crystal & symmetry & case & method & remark & result \\
\hline
AlHfBi & P4/nmm & - & DFT-PBEsol & - & electronic density of states near the Fermi level (within about 0.2 eV) 0.377 states/eV per atom \\
SnTe & Pnma & at 3 GPa & MS1 & - & electronic density of states near the Fermi level (within about 0.2 eV) 0.059 states/eV per atom \\
V₂PdCu & P4/mmm & - & DFT (LDA) & - & electronic density of states near the Fermi level (within about 0.2 eV) 1.016 states/eV per atom; mean carrier speed at the Fermi energy 3.376 10⁵ m/s \\
Mo₂C (dimolybdenum carbide) & P3̄1m & - & DFT (LDA) & - & electronic density of states near the Fermi level (within about 0.2 eV) 0.655 states/eV per atom \\
Ir4NiSi2 & R-3m & +4.5% biaxial strain in the (0001) plane & rMGGAC & - & electronic density of states near the Fermi level (within about 0.2 eV) 0.596 states/eV per atom \\
ScGe (scandium monogermanide) & Cmcm & under biaxial strain of +1.6% in the (001) plane & WC & - & electronic density of states near the Fermi level (within about 0.2 eV) 0.515 states/eV per atom; mean carrier speed at the Fermi energy 4.366 10⁵ m/s \\
Pt2Se3Te & P3m1 & at 1 GPa & DFT (LDA) & - & electronic density of states near the Fermi level (within about 0.2 eV) 0.312 states/eV per atom \\
Hf₂MnVPt₄ & Cmmm & - & DFT (r2SCAN) & - & electronic density of states near the Fermi level (within about 0.2 eV) 0.523 states/eV per atom; spin polarization near the Fermi level 11.21 %; max. atomic spin moment ms 4.082 μ_B \\
YNi₄Si & Cmmm & - & DFT (r2SCAN) & - & electronic density of states near the Fermi level (within about 0.2 eV) 0.584 states/eV per atom \\
VMoN & P4/nmm & - & DFT-PBEsol & - & electronic density of states near the Fermi level (within about 0.2 eV) 0.555 states/eV per atom \\
ScPtCd & I4mm & on the lattice of ScPtAu & DFT-PBEsol & - & electronic density of states near the Fermi level (within about 0.2 eV) 0.322 states/eV per atom; mean carrier speed at the Fermi energy 5.319 10⁵ m/s; orientationally averaged unscreened plasma frequency 3.901 eV; intraband plasma energy for polarisation parallel to the basal plane 4.429 eV; bare c-axis plasma frequency ωp,c 2.533 eV; directionally averaged resistivity–mean free path product 19.04 10⁻¹⁶ Ω m² \\
Ta₃Co & P4/mmm & - & LDA (VWN) & - & electronic density of states near the Fermi level (within about 0.2 eV) 0.933 states/eV per atom; mean carrier speed at the Fermi energy 3.807 10⁵ m/s \\
Y₂Al₂Se & R3̄m & - & hybrid DFT (HSE06) & - & electronic density of states near the Fermi level (within about 0.2 eV) 0.282 states/eV per atom \\
TiPdAu & I4mm & under biaxial strain of -1.5% in the (110) plane & SCAN & - & electronic density of states near the Fermi level (within about 0.2 eV) 0.417 states/eV per atom; mean carrier speed at the Fermi energy 4.336 10⁵ m/s; strain energy 9.004 meV/atom; average in-plane normal stress (+ tensile, − compressive) -6.567 GPa \\
IrSn₂ & I4/mcm & - & DFT (r2SCAN) & - & electronic density of states near the Fermi level (within about 0.2 eV) 0.328 states/eV per atom; structural energy difference relative to the Fm3̄m form 114.6 meV/atom \\
TaWSSe₃ & P3m1 & - & HSE06+D3(BJ) & - & electronic density of states near the Fermi level (within about 0.2 eV) 0.350 states/eV per atom; polycrystalline shear modulus in the Voigt-Reuss-Hill approximation 45.75 GPa; Hill Young's modulus EH 112.2 GPa; single-crystal elastic constant C11 215.7 GPa; single-crystal elastic constant C12 53.42 GPa; single-crystal elastic constant C13 12.89 GPa \\
Mo₂Co₂PtNi & P4/mmm & in the Fe₂Co₂PtNi lattice & r2SCAN+rVV10 & - & electronic density of states near the Fermi level (within about 0.2 eV) 0.960 states/eV per atom \\
Ta₄Mo & R3̄m & uniaxially strained by +2.25% along [112̄0] & DFT (r2SCAN) & - & electronic density of states near the Fermi level (within about 0.2 eV) 1.032 states/eV per atom; strain energy 5.078 meV/atom; longitudinal stress in uniaxial tension (+) or compression (−) 4.217 GPa \\
ordered W₀.₅Mo₀.₅C & Amm2 & - & DFT (r2SCAN) & - & electronic density of states near the Fermi level (within about 0.2 eV) 0.172 states/eV per atom \\
Mo₃N₂ & R3̄m & - & LDA (VWN) & - & electronic density of states near the Fermi level (within about 0.2 eV) 0.566 states/eV per atom \\
ZrVNb₂N₄ & Pmm2 & - & DFT (r2SCAN) & - & electronic density of states near the Fermi level (within about 0.2 eV) 0.450 states/eV per atom \\
MgZnIn & F4̄3m & in the MgAuIn lattice & DFT-PBEsol & - & electronic density of states near the Fermi level (within about 0.2 eV) 0.343 states/eV per atom; mean carrier speed at the Fermi energy 10.52 10⁵ m/s; orientationally averaged unscreened plasma frequency 6.966 eV; directionally averaged resistivity–mean free path product 11.63 10⁻¹⁶ Ω m² \\
Ca₂PdCu & Fm3̄m & - & OFR2 & - & electronic density of states near the Fermi level (within about 0.2 eV) 0.480 states/eV per atom; mean carrier speed at the Fermi energy 6.577 10⁵ m/s \\
L12 TiCo₃ & Pm3̄m & under biaxial strain of +1.2% in the (110) plane & DFT (r2SCAN) & doubtful & electronic density of states near the Fermi level (within about 0.2 eV) 0.821 states/eV per atom; mean carrier speed at the Fermi energy 2.788 10⁵ m/s; spin polarization near the Fermi level -92.79 %; max. atomic spin moment ms 1.329 μ_B; strain energy 3.896 meV/atom; average in-plane normal stress (+ tensile, − compressive) 4.386 GPa \\
MgCoGe & P4/nmm & under biaxial strain of +0.75% in the (001) plane & DFT-PBEsol & - & electronic density of states near the Fermi level (within about 0.2 eV) 0.650 states/eV per atom; strain energy 1.036 meV/atom; average in-plane normal stress (+ tensile, − compressive) 1.222 GPa \\
TaInS₂ & P6̄m2 & uniaxial strain ∥ [0001]: +2.4%, transverse dimensions constant & TPSS & - & electronic density of states near the Fermi level (within about 0.2 eV) 0.386 states/eV per atom; mean carrier speed at the Fermi energy 5.129 10⁵ m/s; longitudinal stress in uniaxial tension (+) or compression (−) 2.585 GPa \\
InMnVBr6 & P312 & - & DFT (LDA) & - & electronic density of states near the Fermi level (within about 0.2 eV) 0.551 states/eV per atom; spin polarization near the Fermi level 99.66 %; max. atomic spin moment ms 4.253 μ_B \\
epsilon-Au₃In & - & under biaxial strain of -1.5% in the (001) plane & DFT (r2SCAN) & - & electronic density of states near the Fermi level (within about 0.2 eV) 0.285 states/eV per atom; strain energy 4.542 meV/atom; average in-plane normal stress (+ tensile, − compressive) -2.364 GPa \\
Pd5Ag3 & Cmmm & +1.6% uniaxial strain along [010] & AM05 & - & electronic density of states near the Fermi level (within about 0.2 eV) 0.818 states/eV per atom; strain energy 1.028 meV/atom; longitudinal stress in uniaxial tension (+) or compression (−) 1.536 GPa \\
ordered YP₀.₂₅Sb₀.₇₅ & Cmmm & in the Sc₄PSb₃ lattice & hybrid DFT (HSE06) & - & electronic density of states near the Fermi level (within about 0.2 eV) 0.095 states/eV per atom \\
Ba₂Cd₂As₂O & I4/mmm & in the Ba₂Mg₂As₂O lattice & DFT (LDA) & - & electronic density of states near the Fermi level (within about 0.2 eV) 0.053 states/eV per atom \\
TaSb₂ (tantalum diantimonide) & P4/nmm & - & DFT (r2SCAN) & - & electronic density of states near the Fermi level (within about 0.2 eV) 0.552 states/eV per atom; orientationally averaged unscreened plasma frequency 3.676 eV; intraband plasma energy for polarisation parallel to the basal plane 4.183 eV; bare c-axis plasma frequency ωp,c 2.354 eV; directionally averaged resistivity–mean free path product 18.04 10⁻¹⁶ Ω m²; basal-plane ρλ 15.02 10⁻¹⁶ Ω m² \\